Si0.5Ge0.5(100)-(2×1), with one Cl on each dimer atom, one impact of a neutral 15 eV Ar atom, incident along the normal, aimed at a point 0.1 Å from the highest atom, which is Cl, on a line that passes 0.10 Å from Cl 2.0 Å above the top and 0.75 Å from Ge at the top, slab at 0 K by r2SCAN molecular dynamics (remark: not checked against measurements; one trajectory, not a mean) -> no. of slab bonds still broken at the end 0.00